Calculated properties

| crystal | system | theory | remark | result |
|---|---|---|---|---|
| baddeleyite (ZrO2) | silicon substitutional on zirconium, neutral charge state, relaxed off-site Si configuration | r2SCAN meta-GGA | - | minimum principal value of the onsite force-constant tensor Φii of the silicon atom 25.9 eV/Å²; intermediate principal value of the onsite force-constant tensor Φii of the silicon atom 37.3 eV/Å²; largest eigenvalue of the on-site force-constant matrix of Si 40.2 eV/Å² |
| amorphous Al2O3/amorphous InGaZnO4 heterostructure | Ga atom (bonded to 1 H at 1.70 Å and 4 O at 1.88 to 1.95 Å; bonded to the added H; 0.8 Å into the amorphous InGaZnO4 from the interface) at an O vacancy with added 2 H (charge +2; 1.7 Å into the amorphous InGaZnO4 from the interface) in a stack | r2SCAN ΔSCF on HSE06 geometries | atoms' shifts narrowly missed their lab check; one small model of the interface | ΔEB(Ga 2p) referenced to the average line position inside the a-InGaZnO4 layer without the defect 0.49 eV |